{"compound": "Cs2PbZnF6", "space_group": "Fm-3m", "system": "on the lattice of Rb2PbZnF6", "method": "hybrid DFT (HSE06)", "calculated energy gap [eV]": 5.8}
{"compound": "Zn3IrAu2", "space_group": "P4/mmm", "method": "hybrid DFT (HSE06)", "calculated energy gap [eV]": 0.0}